Computed values

- cubic Laves phase MgCu₂(110) deposited on rhombohedral RbSmO₂(101̄4): r2SCAN+rVV10 (remark: this method failed a lab check: work of separation) work of separation 1.18 J/m²
- 1:2 ordered perovskite Ba₃MgNb₂O₉(112̄0) deposited on cubic SiGe(110): r2SCAN+rVV10 work of separation 1.44 J/m², shortest distance across 1.71 Å, interface dipole -1.87 eV
- I41/amd HfSiO4(101) on P63/mmc BN(0001): r2SCAN+rVV10 work of separation 0.541 J/m², shortest distance across 2.61 Å, interface dipole 0.756 eV
- orthorhombic LaYO₃(100) deposited on cubic Ar(110): r2SCAN+rVV10 work of separation 0.139 J/m², shortest distance across 3.17 Å, interface dipole 0.489 eV
- orthorhombic NiGe(001) deposited on monoclinic Sc₂Si₂O₇(010): r2SCAN+rVV10 (remark: this method failed a lab check: work of separation) work of separation 1.03 J/m²
- tetragonal PbTiO₃(100) deposited on tetragonal Bi₂O₂Se(101): r2SCAN+rVV10 work of separation 0.992 J/m², shortest distance across 1.89 Å, interface dipole 0.875 eV
- cubic PbTe(100) deposited on hexagonal CdSe(112̄0): r2SCAN+rVV10 work of separation 0.309 J/m², shortest distance across 2.99 Å, interface dipole -0.430 eV
- trigonal SiTe₂(0001) deposited on cubic PbSe(111): r2SCAN+rVV10 (remark: this method failed a lab check: work of separation) work of separation 0.264 J/m²
- trigonal Sc₂C(0001) deposited on hexagonal SrCuAs(0001): r2SCAN+rVV10 (remark: this method failed a lab check: work of separation) work of separation 0.808 J/m²
- trigonal Te(101̄0) deposited on monoclinic InTaO₄(110): r2SCAN+rVV10 work of separation 0.388 J/m², shortest distance across 2.73 Å, interface dipole -0.615 eV
- cubic perovskite RbGeI₃(110) deposited on cubic BP(110): r2SCAN+rVV10 work of separation 0.469 J/m², shortest distance across 2.36 Å, interface dipole 0.722 eV
- cubic InP(110) deposited on marcasite-type OsSb₂(010): r2SCAN+rVV10 work of separation 1.39 J/m², shortest distance across 2.45 Å, interface dipole 0.0482 eV
- orthorhombic CoB(210) deposited on face-centered cubic Ac(100): r2SCAN+rVV10 work of separation 3.16 J/m², shortest distance across 2.87 Å, contact potential 2.72 eV
- B3 AlSb(110) deposited on cubic ScNiSb(110): r2SCAN+rVV10 work of separation 2.05 J/m², shortest distance across 2.60 Å, interface dipole 0.105 eV
- face-centered cubic Au(100) deposited on cubic PbSe(100), lattice match 2: r2SCAN+rVV10 (remark: this method failed a lab check: work of separation) work of separation 1.09 J/m²
- hexagonal CuI(0001)A deposited on hexagonal MoSe₂(0001): r2SCAN+rVV10 work of separation 0.295 J/m², shortest distance across 2.49 Å, interface dipole 0.649 eV
- Au(111) in contact with LaAlO₃(101̄0): r2SCAN+rVV10 (remark: this method failed a lab check: a work of adhesion's change between two substrates) work of separation 0.790 J/m², work of adhesion (at most twice the metal's surface energy) 0.785 J/m², contact angle 111 degrees
- Mn5Si3-type Ti₅Si₃(101̄0) deposited on hexagonal Zr(101̄1): r2SCAN+rVV10 work of separation 4.00 J/m², shortest distance across 2.72 Å, contact potential -0.170 eV
- face-centered cubic Pd(111) deposited on orthorhombic InGaN₂(010) [wurtzite (10-10)], lattice match 3: r2SCAN+rVV10 (remark: this method failed a lab check: work of separation) work of separation 2.64 J/m²
- trigonal PtSe₂(0001) deposited on monoclinic Zn₂V₂O₇(021): r2SCAN+rVV10 (remark: this method failed a lab check: work of separation) work of separation 0.262 J/m²
- 3C-Ag(111) deposited on ε-GaSe(0001): r2SCAN+rVV10 (remark: this method failed a lab check: work of separation) work of separation 0.514 J/m²
- tetragonal ZrAl₃(101) deposited on hexagonal AcBr₃(101̄1): r2SCAN+rVV10 (remark: this method failed a lab check: work of separation) work of separation 0.445 J/m²
- P63/mmc WSe2(0001) on P-3m1 SrMg2Sb2(10-11), fit 2: r2SCAN+rVV10 work of separation 0.335 J/m², shortest distance across 2.86 Å, interface dipole 0.117 eV
- Pnma Co2Si(100) on I-42d CaGeN2(100): r2SCAN+rVV10 (remark: this method failed a lab check: work of separation) work of separation 3.57 J/m²
- hexagonal Nb₃Se₄(101̄0) deposited on α-CaF₂(111): r2SCAN+rVV10 (remark: this method failed a lab check: work of separation) work of separation 0.617 J/m²
- cubic FeCo(110) deposited on tetragonal Ti₅Se₄(100): r2SCAN+rVV10 work of separation 1.62 J/m², shortest distance across 2.26 Å, contact potential 1.57 eV
- tetragonal Ca₂ZnN₂(001) deposited on cubic Ca₃BiN(100): r2SCAN+rVV10 work of separation 0.992 J/m², shortest distance across 2.31 Å, interface dipole -0.905 eV
- orthorhombic BaAg₂(011) deposited on hexagonal Mg(101̄1): r2SCAN+rVV10 work of separation 1.18 J/m², shortest distance across 2.72 Å, contact potential -1.52 eV
- Cmcm ZrSi(010) on P-62m TaN(10-11): r2SCAN+rVV10 work of separation 2.97 J/m², shortest distance across 1.91 Å, contact potential 0.486 eV
- β-BaCu₄S₃(011) deposited on cubic Ge(110): r2SCAN+rVV10 work of separation 1.17 J/m², shortest distance across 2.28 Å, interface dipole -0.772 eV
- cubic ScPt(111) deposited on hexagonal MoTe₂(0001): r2SCAN+rVV10 (remark: this method failed a lab check: work of separation) work of separation 0.986 J/m²
- wurtz-stannite Cu₂MgSiSe₄(110) deposited on cubic ZrO₂(111): r2SCAN+rVV10 work of separation 0.556 J/m², shortest distance across 1.93 Å, interface dipole 0.493 eV